With PBEsol, we obtain for Pt6GaGe (space group I-42m) ((001)-plane biaxial strain: +1.6%, cell clamped out of plane) an electronic DOS in a window of about ±0.2 eV centered on the Fermi energy of 0.555 states/eV per atom, an elastic strain energy of 11.09 meV per atom and a direction-averaged in-plane stress σip (positive for tension) of 7.334 GPa.
With LDA, we obtain for Ti4RuAu (space group P4/mmm) (+3.6% uniaxial strain parallel to [001]) a volume per atom of 15.4 Å^3/atom.
Calculations on Ba2Y2O5 (space group P4/mmm) with HSE06 yield a calculated minimum direct energy gap of 3.562 eV.
Calculations on La6Sn3O2 (space group I4/mmm) with r2SCAN yield a lattice parameter a of 4.920 Å, a c-axis lattice parameter of 26.54 Å, a mass per unit volume of 6.314 g/cc, an average nearest-neighbor distance ⟨dNN⟩ of 2.723 Å, a distance from lanthanum to the closest atom in its first coordination shell of 2.450 Å and a distance from lanthanum to the furthest atom in its first coordination sphere of 2.522 Å.